First-principles data

ordered Cd0.875Zn0.125S0.75Se0.25 in P3m1, neutral S vacancy (site 6 of 6), 48-atom host supercell, chemical potentials taken from the elemental phases
functional: HSE06
defect formation energy: 3.10 eV

Ba3MgY3Se8 in R-3m, neutral Ba vacancy, 30-atom host supercell, chemical potentials taken from the elemental phases
functional: PBEsol
defect formation energy: 2.64 eV

LaNiGe in P4/nmm, neutral Ge vacancy, 24-atom host supercell, chemical potentials taken from the elemental phases
functional: r2SCAN
defect formation energy: 2.69 eV

MnCo4Ga3 in R-3m, neutral Co vacancy (8-fold site), 32-atom host supercell, chemical potentials taken from the elemental phases
functional: MACE-MPA-0 (machine-learned potential)
defect formation energy: 0.69 eV

Ti2WMn3 in P4/mmm, neutral Mn on the Ti site, 24-atom host supercell, chemical potentials taken from the elemental phases
functional: PBEsol
defect formation energy: 0.89 eV

CrSnO2 in R-3m, neutral Sn vacancy, 28-atom host supercell, chemical potentials taken from the elemental phases
functional: r2SCAN
defect formation energy: -0.03 eV

K3WO3F3 in R3, neutral K vacancy (site 2 of 3), 30-atom host supercell, chemical potentials taken from the elemental phases
functional: r2SCAN
defect formation energy: 5.69 eV

Rb2KPdF6 in I4/m, neutral K on the Rb site, 30-atom host supercell, chemical potentials taken from the elemental phases
functional: r2SCAN-L
remark: doubtful: it includes the strain energy of another functional's geometry
defect formation energy: 0.12 eV

AgAu2InSb2 in P-4m2, neutral Sb vacancy (site 2 of 2), 24-atom host supercell, chemical potentials taken from the elemental phases
functional: GAM
remark: doubtful: it includes the strain energy of another functional's geometry
defect formation energy: -0.03 eV

ordered ZnSe0.125Te0.875 in P3m1, neutral Te vacancy (site 4 of 7), 48-atom host supercell, chemical potentials taken from the elemental phases
functional: HSE06
remark: doubtful: it includes the strain energy of another functional's geometry
defect formation energy: 3.44 eV

ordered Cd0.875Zn0.125S in Imm2, neutral Cd vacancy (site 3 of 4), 32-atom host supercell, chemical potentials taken from the elemental phases
functional: r2SCAN
defect formation energy: 3.23 eV

MgCd2Se2Te in P3m1, neutral Te interstitial, 24-atom host supercell, chemical potentials taken from the elemental phases
functional: PBEsol
defect formation energy: 1.92 eV

Zn6SSe2Te3 in P3m1, neutral Zn vacancy (site 1 of 6), 36-atom host supercell, chemical potentials taken from the elemental phases
functional: PBEsol
defect formation energy: 2.01 eV

Ca3Pd7Ag2 in C2/m, neutral Ag interstitial, 36-atom host supercell, chemical potentials taken from the elemental phases
functional: PET-OMat-S (machine-learned potential)
defect formation energy: 1.05 eV

ordered Cs0.5K0.5InI2 in P2/m, neutral In vacancy (site 2 of 2), 32-atom host supercell, chemical potentials taken from the elemental phases
functional: r2SCAN
defect formation energy: 1.10 eV

Na2InBiI6 in R3, neutral Na vacancy (site 2 of 2), 40-atom cell, from the pure elements
functional: optB88-vdW
remark: doubtful: it includes the strain energy of another functional's geometry
defect formation energy: 2.92 eV

Ti6AuAs2 in P31m, neutral Ti vacancy (11-fold site), 27-atom host supercell, chemical potentials taken from the elemental phases
functional: r2SCAN
remark: doubtful: a label or description may not fit the structure that was computed
defect formation energy: 1.58 eV

Ti2Cr2CN3 in R-3m, neutral Cr vacancy, 32-atom cell, from the pure elements
functional: r2SCAN
defect formation energy: 2.31 eV

Sr4Sn2Bi5 in P-1, neutral Sn vacancy, 33-atom host supercell, chemical potentials taken from the elemental phases
functional: HSE06
remark: doubtful: it includes the strain energy of another functional's geometry
defect formation energy: 0.44 eV

aluminum sulfide (Al2S3) in I41md, neutral Al vacancy, S-rich limit, 40-atom supercell
functional: PET-OMat-S (machine-learned potential)
defect formation energy: 1.80 eV

ordered HfS0.75Se0.75Te0.5 in P3m1, neutral Hf vacancy (site 1 of 4), 36-atom host supercell, chemical potentials taken from the elemental phases
functional: PET-MAD-S 1.6 (machine-learned potential)
remark: doubtful: it includes the strain energy of another functional's geometry
defect formation energy: 8.31 eV

ZrTi2N in Cmmm, neutral Ti vacancy, 36-atom host supercell, chemical potentials taken from the elemental phases
functional: r2SCAN+rVV10
defect formation energy: 4.08 eV

TaNi3 in Pm-3n, neutral Ta vacancy, Ni-rich limit, 32-atom supercell
functional: optPBE-vdW
remark: doubtful: it includes the strain energy of another functional's geometry
defect formation energy: 2.49 eV

BaSrBiAt in R3m, neutral Sr vacancy, 28-atom host supercell, chemical potentials taken from the elemental phases
functional: HSE06
defect formation energy: 3.76 eV